intermetallic ZrMoZn4 (F-43m), Mn_Mo defect, 1 out of 4
functional: PET-OMat-S (machine-learned potential)
substitution energy: 0.02 eV

intermetallic Ti2PtPdGa2 (P-6m2), Pb_Ga defect (next to 3 Pd, 2 Pt and 6 Ti), 1 out of 12
functional: DFT (PBEsol)
substitution energy: 1.62 eV

rubidium sodium phosphide Rb2NaP (P6_3/mmc), (10-10) slab, t_film = 9.1 Å
functional: r2SCAN meta-GGA
ionization energy: 2.10 eV

La6As2P3Se (P-1), Sn substituting for As, 1 in 6
functional: DFT (PBEsol)
substitution energy: 2.17 eV

intermetallic ZrCu4Al8 (Immm), C_i× defect, simulation box of 26 atoms
functional: r2SCAN meta-GGA
largest shift of a host atom: 0.162 Å

intermetallic SrLaGa2(010) (P2_1/m), t_film = 8.7 Å
functional: HSE12s
work function: 2.78 eV

intermetallic ScAgCuIn(110) (F-43m), t_film = 6.9 Å
functional: PET-MAD-S 1.6 (machine-learned potential)
surface energy: 1.22 J/m2

intermetallic Mg3AlSc2Cd2 (Immm)
functional: LAK
remark: doubtful: it includes the strain energy of another functional's geometry
energy of mixing from Mg2ScCd and Al2ScCd in the I4/mmm structure: -22.64 meV/atom

calcite-type aluminium orthoborate (R-3c), Ni_Al defect, 1 out of 8
functional: DFT-LDA
net spin moment of the cell: 1 μB
largest spin moment on one atom: 0.773 μB

intermetallic Ir7Co (Fm-3m), Rh_Co defect, 1 out of 4
functional: r2SCAN meta-GGA
lattice constant a: 7.649 Å
mean distance from the doped site to its 12 nearest neighbours: 2.719 Å
change in volume per atom: 0.278 %

titanium niobium germanide TiNbGe (I4/mmm)
functional: r2SCAN meta-GGA
lattice constant a: 3.775 Å
lattice constant c: 14.28 Å

Y3CBi (P4/mbm)
functional: DFT (PBEsol)
volume: 22.9 Å³/atom

magnesium platinum silicide MgPt2Si2 (C2/m), (010) slab, t_film = 6.8 Å
functional: DFT (PBEsol)
surface energy: 2.12 J/m2

intermetallic Ta2W3 (R-3m)
functional: r2SCAN meta-GGA
energy of formation: -0.12 eV/atom

calcium yttrium sulfide CaYS2 (P4/mmm), (110) slab, t_film = 8.3 Å
functional: MVS
remark: doubtful
work function: 1.88 eV

CaZn2TeO6 (R3)
functional: DFT (PBEsol)
mean electronic relative permittivity: 4.213
long-wavelength refractive index (mean over directions): 2.053

Ti6C2O (P4_2/mnm)
functional: DFT-LDA
density of states within about 0.4 eV of the Fermi level: 0.596 states/eV per atom

intermetallic PdNiSn2(10-10) (P-3m1), t_film = 3.5 Å
functional: PBEsol+DMFT
largest lasting moment of a d shell in the paramagnet: 0.140 μB
largest instantaneous moment of a d shell: 0.969 μB
mass enhancement of the quasiparticles: 1.235

BaLa4FeCu4O13 (P4/m), V_O× defect (next to 1 Cu and 1 Fe), simulation box of 46 atoms
functional: r2SCAN meta-GGA
mean outward shift of the defect site's first shell of neighbours: 0.022 Å
largest shift of a host atom: 0.216 Å

indium gallium aluminum antimonide In2Ga3Al3Sb8 (P1), V_Al× defect (site 1 of 3), 32-atom cell, μi = μi(pure element)
functional: r2SCAN+D3(BJ)-ATM
remark: doubtful
defect formation energy: 2.39 eV

cadmium tin selenide Cd3SnSe4 (I-42m), Li_Sn defect, 1 out of 4
functional: DFT-LDA
remark: doubtful
net spin moment of the cell: 0.297 μB
largest spin moment on one atom: 0.052 μB

platinum palladium sulfide Pt4PdS8 (R-3m), V_S× defect (3-fold site), 26-atom cell, μi = μi(pure element)
functional: r2SCAN-L
remark: doubtful: it includes the strain energy of another functional's geometry
defect formation energy: 2.00 eV

lanthanum gallium nitride La2GaN3 (C2/c), (001) slab, t_film = 17.8 Å
functional: DFT-LDA
remark: doubtful: it includes the strain energy of another functional's geometry
surface energy: 1.48 J/m2

SrHfO3 (strontium hafnium oxide) (Cmcm), Ag_Sr defect (4-fold site), 1 out of 8
functional: SOGGA11
net spin moment of the cell: 0.996 μB
largest spin moment on one atom: 0.254 μB